With RPBE, we obtain for TiNiSi (P-62m) a DOS near EF (about ±0.2 eV) of 0.657 states/eV per atom.
With PBE, we obtain for ZrReSi (#189) (external pressure of 3 GPa) a DOS near EF (about ±0.2 eV) of 0.270 states/eV per atom.
Calculations on hafnium disilicide (#225) with LDA yield a DOS near EF (about ±0.2 eV) of 0.762 states/eV per atom, an average band velocity magnitude at EF of 5.203 10⁵ m/s and an energy relative to the Fddd phase of 810.2 meV/atom.
With r2SCAN, we obtain for NiCu2Al5 (#25) (using the NiAg2Al5 cell parameters) a DOS near EF (about ±0.2 eV) of 0.357 states/eV per atom.
With PBEsol, we obtain for TiRh3 (#221) (using the TiPd3 cell parameters) a DOS near EF (about ±0.2 eV) of 0.946 states/eV per atom and an average band velocity magnitude at EF of 3.922 10⁵ m/s.
Calculations on Ti4MoN5 (C2/m) (-1% biaxial strain in the (001) plane) with PBE yield a DOS near EF (about ±0.2 eV) of 0.373 states/eV per atom.
With PBE+D3(BJ), we obtain for NbSSe (#187) (uniaxially strained by +1.5% along [1-100], zero transverse strain) (remark: doubtful: the differences between the cells may be largely numerical noise or rounding) a DOS near EF (about ±0.2 eV) of 0.907 states/eV per atom.
Calculations on WSnS4 (#156) with r2SCAN+rVV10+SOC yield a DOS near EF (about ±0.2 eV) of 0.240 states/eV per atom.